Simulation summary

AgLaAs2 (space group Fmm2, no. 42) was studied in r2SCAN meta-GGA, where its DOS at the Fermi level equals 0.18 per eV per atom. Within r2SCAN meta-GGA, Sc2Mg (space group Cmcm) is found to have a DOS at the Fermi level of 0.88 per eV per atom. La4C2Br5 (space group Immm) was studied in r²SCAN+rVV10, where its DOS at the Fermi level equals 0.18 per eV per atom. Within r2SCAN meta-GGA, Cu6Mg2As5 (space group I4/mmm, no. 139) is found to have a DOS at the Fermi level of 0.30 per eV per atom.